Calculations on a C-for-N substitution (C$_{\mathrm{N}}$) in InAlN$_2$ [Pmc2$_1$, No. 26] (site 2a: 0 0.19 0.59) with r2SCAN with HSE06 band edges yield a unpaired electrons (charge 0) of 1 and a unpaired electrons (charge -1) of 0.00.